First-principles data

| Formula | Symmetry | Case | Theory | Result | lab value |
|---|---|---|---|---|---|
| rhombohedral NaZn2InSe4 | #166 | - | DFT (r2SCAN) | net spin moment 0.00 μ_B/atom | - |
| CrVO4-type InPO4 | Cmcm | - | DFT-PBE | crystal density 4.57 g cm⁻³; energy of cohesion 5.04 eV atom⁻¹ | density 4.9 g/cm³ |
| LiInSe2 | P-3m1 | - | DFT (r2SCAN) | mean atomic volume 21.8 Å^3/atom | - |
| rhombohedral LiBaP7 | #160 | - | DFT (r2SCAN) | mean atomic volume 27.3 Å^3/atom | - |
| GdPd | Pm-3m | - | DFT (r2SCAN) | incompressibility 93 GPa | - |
| rhombohedral Sb2PoTe2 | #166 | - | r2SCAN+D4 | E_form -0.08 eV atom⁻¹ | - |
| monoclinic NaCu2VSe4 | #3 | NM calculation | r2SCAN+rVV10 | mean atomic volume 24.0 Å^3/atom | - |
| tetragonal LaAu3Sb2 | #129 | - | DFT (r2SCAN) | net spin moment 0.00 μ_B/atom | - |
| tetragonal SrCaVO4 | #129 | - | r2SCAN+U | net spin moment 0.00 μ_B/atom | - |
| hexagonal SnNb3S6 | #182 | - | DFT-PBE | incompressibility 61 GPa | - |
| rhombohedral ordered Ba2SbI0.5Br0.5 | #166 | - | r2SCAN+rVV10 | net spin moment 0.00 μ_B/atom | - |
| tetragonal MnTeO4 | #82 | - | r2SCAN+U | theoretical Eg 1.94 eV | - |